{"compound": "Ta₃Al₅", "space_group": "Pmmm", "system": "+2% biaxial strain in the (001) plane", "method": "GGA-PBEsol", "calculated bandgap [eV]": 0.00}
{"compound": "Ta₃WMo₂", "space_group": "Amm2", "method": "GGA-PBEsol", "calculated bandgap [eV]": 0.00}
{"compound": "PbS", "space_group": "Cmcm", "method": "HSE06@PBE", "calculated bandgap [eV]": 1.69, "observed": "PbS (Fm-3m): band gap 0.41 eV (bulk)"}
{"compound": "NbWCN", "space_group": "P3m1", "system": "-1.2% biaxial strain in the (0001) plane", "method": "GGA-PBE", "calculated bandgap [eV]": 0.00}